First-principles data

[B3LYP-D4/C-PCM] the aqueous cleavage of the In-O bond of In(OH)2(H2O)-OIn(OH)2(H2O) (a cluster model of In2O3) by H2O2 (keeping its O-O bond), 3 further explicit waters, etchant at 1 mol/L, a path on which the metal first binds the new group (remark: this method missed its lab check; the metal has fewer neighbors than in many solids, so may react far more easily than its film; the metal may hold too few waters; ωB97M-V's barriers on metals are below measured ones; forms with a further bridge, which can be much lower, were left out): Gibbs free energy increase at 25 °C between the two points that define the ωB97M-V barrier = 38.6 kJ/mol
[B3LYP-D4/C-PCM] the aqueous cleavage of the Si-H bond of SiH(GeH3)F-H (a cluster model of SiGe) by HF2⁻, 3 further explicit waters, etchant at 1 mol/L, associative path (remark: this method missed its lab check): Gibbs free energy increase at 25 °C between the two points that define the ωB97M-V barrier = 75.1 kJ/mol
[B3LYP-D4/C-PCM] Ge-N scission by HF2⁻ at an oxidized Ge nitride surface (aqueous, cluster model Ge(OH)3-NH2), 3 additional explicit H₂O, etchant at 1 mol L⁻¹, associative reaction path (remark: this method missed its lab check): Gibbs free energy increase at 25 °C between the two points that define the ωB97M-V barrier = 20.1 kJ/mol
[B3LYP-D4/C-PCM] reaction Ge(SiH3)F2-H + F⁻ (Ge-H cleavage, aqueous, SiGe cluster model), 3 additional explicit H₂O, etchant at 1 mol L⁻¹, associative reaction path (remark: this method missed its lab check; ωB97M-V's barriers for Ge and SiGe are far above those from measured etch rates): Gibbs free energy increase at 25 °C between the two points that define the ωB97M-V barrier = 148.3 kJ/mol
[B3LYP-D4/C-PCM] the aqueous cleavage of the In-As bond of In(OH)2(H2O)-AsH2 (a cluster model of InAs) by HF2⁻, 3 further explicit waters, etchant at 1 mol/L, a path on which the metal first binds the new group (remark: this method missed its lab check; the metal has fewer neighbors than in many solids, so may react far more easily than its film; the metal may hold too few waters; ωB97M-V's barriers on metals are below measured ones): Gibbs free energy increase at 25 °C between the two points that define the ωB97M-V barrier = 100.7 kJ/mol
[B3LYP-D4/C-PCM] aqueous cleavage of the Si-N bond of SiCl(OH)2-NHSiH3 (a cluster model of nitride with leftover Cl) by water, +3 explicit H2O, pure H2O, associative (remark: this method missed its lab check; ωB97M-V's Si-N barriers are far below those from measured etch rates): Gibbs free energy increase at 25 °C between the two points that define the ωB97M-V barrier = 61.5 kJ/mol
[B3LYP-D4/C-PCM] Si–N bond cleavage in the silicon nitride cluster model Si(NHSiH3)2F-NHSiH3 by HF with HCl in aqueous solution, with 3 extra water molecules treated explicitly, 1 mol L⁻¹ preassembled etchant, via an associative pathway (remark: this method missed its lab check; ωB97M-V's Si-N barriers are far below those from measured etch rates): Gibbs free energy increase at 25 °C between the two points that define the ωB97M-V barrier = 42.2 kJ/mol
[B3LYP-D4/C-PCM] SiH2(OH)-SiH2OH + CH3CO3H reaction (aqueous Si-Si oxidation, cluster model of Si), 3 additional explicit water molecules, 1 M etchant, stepwise oxidation (remark: this method missed its lab check): Gibbs free energy increase at 25 °C between the two points that define the ωB97M-V barrier = 61.6 kJ/mol
[B3LYP-D4/C-PCM] breaking of the Ge-Si bond in a cluster model of SiGe, Ge(SiH3)(OH)2-SiH3, on reaction with F⁻ in the aqueous phase, 2 additional explicit H₂O, etchant at 1 mol L⁻¹, associative reaction path (remark: this method missed its lab check; ωB97M-V's barriers for Ge and SiGe are far above those from measured etch rates): Gibbs free energy increase at 25 °C between the two points that define the ωB97M-V barrier = 116.9 kJ/mol
[B3LYP-D4/C-PCM] NH3-aided reaction of SiF3-N(SiH3)2 (SiN cluster model) with liquid water to break the Si-N bond, 3 additional explicit H₂O, etchant at 1 mol L⁻¹, associative reaction path (remark: this method missed its lab check; ωB97M-V's Si-N barriers are far below those from measured etch rates): Gibbs free energy increase at 25 °C between the two points that define the ωB97M-V barrier = 56.9 kJ/mol
[B3LYP-D4/C-PCM] SiGe etching by aqueous HF2⁻ plus NH4⁺ (cluster SiH2(GeH3)-GeH3, Si-Ge bond broken), with 3 extra water molecules treated explicitly, 1 mol L⁻¹ preassembled etchant, via an associative pathway (remark: this method missed its lab check; rough, as its top isn't a saddle; ωB97M-V's barriers for Ge and SiGe are far above those from measured etch rates): Gibbs free energy increase at 25 °C between the two points that define the ωB97M-V barrier = 103.5 kJ/mol
[B3LYP-D4/C-PCM] the aqueous cleavage of the Ge-Si bond of Ge(OH)2F-SiH3 (a cluster model of SiGe) by water, 3 further explicit waters, in pure water, associative path (remark: this method missed its lab check; ωB97M-V's barriers for Ge and SiGe are far above those from measured etch rates): Gibbs free energy increase at 25 °C between the two points that define the ωB97M-V barrier = 200.6 kJ/mol
[B3LYP-D4/C-PCM] Ge-Ge bond-breaking step in germanium etching by aqueous F⁻ (cluster model Ge(GeH3)F2-GeH3), 3 additional explicit H₂O, etchant at 1 mol L⁻¹, associative reaction path (remark: this method missed its lab check; B3LYP-D4 and ωB97M-V disagree, so the saddle may be misplaced; ωB97M-V's barriers for Ge and SiGe are far above those from measured etch rates): Gibbs free energy increase at 25 °C between the two points that define the ωB97M-V barrier = 155.6 kJ/mol
[B3LYP-D4/C-PCM] wet-etch step in which aqueous OH⁻ breaks the Si-O bond of the SiO2 cluster model Si(OH)3-OSi(OH)3, 2 additional explicit H₂O, etchant at 1 mol L⁻¹, associative reaction path (remark: this method missed its lab check): Gibbs free energy increase at 25 °C between the two points that define the ωB97M-V barrier = 64.7 kJ/mol
[B3LYP-D4/C-PCM] hydrolytic Si–N scission by the acid H3O⁺(aq) in a Si(NH2)3-NH2 cluster representing silicon nitride, 3 additional explicit H₂O, etchant at 1 mol L⁻¹, associative reaction path (remark: this method missed its lab check; ωB97M-V's Si-N barriers are far below those from measured etch rates): Gibbs free energy increase at 25 °C between the two points that define the ωB97M-V barrier = 26.6 kJ/mol
[B3LYP-D4/C-PCM] the aqueous cleavage of the B-O bond of B(OH)2-OB(OH)2 (a cluster model of B2O3) by acid hydrolysis with H3O⁺, 3 further explicit waters, etchant at 1 mol/L, associative path (remark: this method missed its lab check; probably too high, as the hydronium must stay beside the bond): Gibbs free energy increase at 25 °C between the two points that define the ωB97M-V barrier = 58.5 kJ/mol
[B3LYP-D4/C-PCM] the aqueous cleavage of the Si-C bond of Si(OH)3-CH2SiH3 (a cluster model of SiC or SiCO) by F⁻, 6 further explicit waters, etchant at 1 mol/L, associative path (remark: this method missed its lab check): Gibbs free energy increase at 25 °C between the two points that define the ωB97M-V barrier = 162.0 kJ/mol
[B3LYP-D4/C-PCM] low-k OSG hydrolysis in water with NH3 assisting (cluster Si(CH3)(OH)2-OSiH3, Si-O bond broken), 3 additional explicit H₂O, etchant at 1 mol L⁻¹, associative reaction path (remark: this method missed its lab check): Gibbs free energy increase at 25 °C between the two points that define the ωB97M-V barrier = 74.1 kJ/mol
[B3LYP-D4/C-PCM] breaking of the Ge-Sn bond in a cluster model of GeSn, Ge(OH)3-SnH3, on reaction with F⁻ in the aqueous phase, 3 additional explicit H₂O, etchant at 1 mol L⁻¹, associative reaction path (remark: this method missed its lab check): Gibbs free energy increase at 25 °C between the two points that define the ωB97M-V barrier = 132.0 kJ/mol
[B3LYP-D4/C-PCM] Ge-Si bond breaking by H2O, with assistance from HF, in the water-solvated Ge(SiH3)(OH)2-SiH3 cluster model of SiGe, reactants plus 3 explicit H2O, etchant conc. 1 M, direct non-adduct route (remark: this method missed its lab check; ωB97M-V's barriers for Ge and SiGe are far above those from measured etch rates): Gibbs free energy increase at 25 °C between the two points that define the ωB97M-V barrier = 170.2 kJ/mol
[B3LYP-D4/C-PCM] cleavage of the V–O bond by HCl in water for the VO(OH)2-OVO(OH)2 cluster model of V2O5, with 3 extra waters treated explicitly, 1 mol L⁻¹ preassembled etchant, metal first coordinates the incoming group (remark: this method missed its lab check; the metal has fewer neighbors than in many solids, so may react far more easily than its film; the metal may hold too few waters; ωB97M-V's barriers on metals are below measured ones; forms with a further bridge, which can be much lower, were left out): Gibbs free energy increase at 25 °C between the two points that define the ωB97M-V barrier = 56.0 kJ/mol
[B3LYP-D4/C-PCM] the aqueous cleavage of the Si-Ge bond of Si(OSiH3)3-GeH3 (a cluster model of SiGe under its native oxide) by HF, 3 further explicit waters, etchant at 1 mol/L, associative path (remark: this method missed its lab check; ωB97M-V's barriers for Ge and SiGe are far above those from measured etch rates): Gibbs free energy increase at 25 °C between the two points that define the ωB97M-V barrier = 99.6 kJ/mol
[B3LYP-D4/C-PCM] the aqueous cleavage of the Si-Sn bond of Si(OH)3-SnH3 (a cluster model of SiGeSn) by HF, 3 further explicit waters, etchant at 1 mol/L, associative path (remark: this method missed its lab check): Gibbs free energy increase at 25 °C between the two points that define the ωB97M-V barrier = 57.3 kJ/mol
[B3LYP-D4/C-PCM] aqueous cleavage of the Si-N bond of Si(OH)2-NH in the ring Si(OH)2NH(SiH2NH) (a cluster model of silicon nitride) by F⁻, 3 additional explicit H₂O, etchant at 1 mol L⁻¹, associative reaction path (remark: this method missed its lab check; ωB97M-V's Si-N barriers are far below those from measured etch rates): Gibbs free energy increase at 25 °C between the two points that define the ωB97M-V barrier = 41.5 kJ/mol
[B3LYP-D4/C-PCM] wet-etch reaction in which aqueous F⁻ breaks the Si-Si bond of silicon modeled as a Si(SiH3)3-SiH3 cluster, reactants plus 3 explicit H2O, etchant conc. 1 M, direct non-adduct route (remark: this method missed its lab check): Gibbs free energy increase at 25 °C between the two points that define the ωB97M-V barrier = 158.2 kJ/mol
[B3LYP-D4/C-PCM] the aqueous oxidation of the Si-Si bond of SiH(OH)-SiH2 in the ring SiH(OH)(SiH2)4 (a cluster model of amorphous silicon) by peracetic acid, 3 further explicit waters, etchant at 1 mol/L, multistep oxidation (remark: this method missed its lab check): Gibbs free energy increase at 25 °C between the two points that define the ωB97M-V barrier = 69.4 kJ/mol
[B3LYP-D4/C-PCM] wet-etch step in which aqueous HF2⁻ breaks the Si-O bond of the SiO2 cluster model Si(OH)3-OSi(OH)3, no further explicit waters, etchant at 1 mol/L, associative path (remark: this method missed its lab check; with so few waters the separated reactants lie too high, so the etchant seems too reactive): Gibbs free energy increase at 25 °C between the two points that define the ωB97M-V barrier = 54.7 kJ/mol
[B3LYP-D4/C-PCM] the aqueous cleavage of the Si-N bond of Si(OH)3-NHSiH3 (a cluster model of silicon nitride) by water (helped by H2SO4), 3 further explicit waters, etchant at 1 mol/L, its parts already together, associative path (remark: this method missed its lab check; ωB97M-V's Si-N barriers are far below those from measured etch rates): Gibbs free energy increase at 25 °C between the two points that define the ωB97M-V barrier = 37.0 kJ/mol
[B3LYP-D4/C-PCM] aqueous cleavage of the Si-C bond of Si(OH)3-CH=CH2 (a cluster model of a low-k film, as made or after a plasma) by OH⁻, 3 additional explicit H₂O, etchant at 1 mol L⁻¹, associative reaction path (remark: this method missed its lab check; B3LYP-D4 and ωB97M-V disagree, so the saddle may be misplaced): Gibbs free energy increase at 25 °C between the two points that define the ωB97M-V barrier = 141.3 kJ/mol
[B3LYP-D4/C-PCM] Ge-H bond cleavage in GeH(SiH3)(OH)-H (SiGe cluster model) by aqueous OH⁻, 3 additional explicit H₂O, etchant at 1 mol L⁻¹, associative reaction path (remark: this method missed its lab check; rough, as its top isn't a saddle; ωB97M-V's barriers for Ge and SiGe are far above those from measured etch rates): Gibbs free energy increase at 25 °C between the two points that define the ωB97M-V barrier = 116.9 kJ/mol
[B3LYP-D4/C-PCM] splitting of the Si–Cl bond in SiH2(SiH3)–Cl (a cluster mimicking Si after halogen-based etching) by molecular water under aqueous conditions, +3 explicit H2O, pure H2O, associative (remark: this method missed its lab check; rough, as its top isn't a saddle): Gibbs free energy increase at 25 °C between the two points that define the ωB97M-V barrier = 25.7 kJ/mol
[B3LYP-D4/C-PCM] aqueous Si–Si hydrolysis of the silicon model cluster Si(SiH3)2(OH)–SiH3, 1 further explicit water, in pure water, direct path with no adduct (remark: this method missed its lab check): Gibbs free energy increase at 25 °C between the two points that define the ωB97M-V barrier = 143.5 kJ/mol